First-principles data

α-alumina (space group R-3c), Ge–Ca complex (Ge_Al–Ca_Al), charge +2, spin 1, about C1 symmetry, nucleus: Ca with 6 O at 2.07 to 2.35 Å, part of the defect, 4.13 Å from the atom with the most spin
functional: r2SCAN on HSE06 geometries
remark: the isotropic part lacks core polarization
isotropic ⁴³Ca hyperfine coupling a: -11.5 MHz
anisotropic ⁴³Ca hyperfine constant b (A∥ = a + 2b): -1.66 MHz

β-Ga2O3 (space group C2/m), Ca on Ga's site next to In on Ga's site, charge +1, spin 1, on the Ga site with 6 O at a mean 2.00 Å and the Ga site with 6 O at a mean 2.00 Å, about C1 symmetry, nucleus: Ca with 6 O at 2.13 to 2.32 Å, part of the defect, 2.32 Å from the atom with the most spin
functional: DD-PBE0 on HSE06 geometries
remark: the isotropic part lacks core polarization
isotropic ⁴³Ca hyperfine coupling a: 2.26 MHz
anisotropic ⁴³Ca hyperfine constant b (A∥ = a + 2b): -0.28 MHz